Computed values

| crystal | symmetry | case | functional | remark | conduction-band effective mass [m_e] |
|---|---|---|---|---|---|
| rhombohedral BiFeO3 | - | - | HISS | - | 1.64 |
| Sn3TeSeS4 | - | sheet | rSCAN | doubtful | 0.35 |
| C18H16N2O4 | P-1, no. 2 | -1% biaxial strain parallel to (100) | r²SCAN | doubtful | 3.32 |
| Al2 Ga2 N7 Sc3 | R3m, no. 160 | - | r²SCAN | - | 0.45 |
| C6 K2 N6 Pt1 | P-31m, no. 162 | - | GGA-PBEsol | - | 4.07 |
| Ac1 Cs1 Te2 | P63/mmc, no. 194 | - | r²SCAN | - | 0.51 |
| C14H4S12 | P21 | - | DFT-LDA | doubtful | 5.01 |
| C8 Si5 Zr3 | P3m1, no. 156 | - | SCAN | - | 0.88 |
| Al2 As8 Ga5 In1 | C2, no. 5 | - | HSE | - | 0.08 |
| Al3 As3 Bi1 In1 | Amm2, no. 38 | - | AK13 | - | 0.14 |
| Au1 Ca2 Cl1 O2 | R-3m, no. 166 | - | DFT-LDA | - | 0.49 |
| Cd3Pb3Se2Te4 | Cm | - | r²SCAN | - | 0.27 |
| As2 S2 Se1 | R-3m, no. 166 | - | rev-vdW-DF2 | - | 0.16 |
| Br2 Sr2 Te1 | R-3m, no. 166 | - | vdW-DF-cx | - | 0.51 |
| Cd1 Li2 Mg1 N2 | R3m, no. 160 | - | r²SCAN | - | 0.16 |
| WSe2 | P-6m2 | +1.8% shear strain between [11-20] and [1-100] | r2SCAN+rVV10 | doubtful | 0.53 |